Ba2CoAgC (P4/mmm); mBEEF; cell volume per atom: 25.2 Å3/atom
trirutile MgBi2O6; N12; cell volume per atom: 12.7 Å3/atom
TiRh2 (Cmmm); HSE06; cell volume per atom: 14.1 Å3/atom
W2AuPd3 (Pmm2); PBEsol; cell volume per atom: 15.0 Å3/atom
SrPb2Bi (P4/mmm); OFR2; cell volume per atom: 30.8 Å3/atom
IrCu2Al3 (P-3m1); HSE06; cell volume per atom: 13.3 Å3/atom
MoRh3Al2 (P4/mmm); r2SCAN; cell volume per atom: 13.6 Å3/atom
Hf3Rh6Zn2Ga (Immm); PBEsol; cell volume per atom: 14.9 Å3/atom